Compound & Space group & Theory & Electric field gradient Vzz at Al [×10²¹ V/m²] & EFG asymmetry (Al) & Al NQCC (absolute value) [MHz] & Highest Al NQR frequency [MHz] \\
\hline
rhombohedral YAgAl2 & No. 166 & r2SCAN & 1.01 & 0.15 & 3.59 & 1.07 \\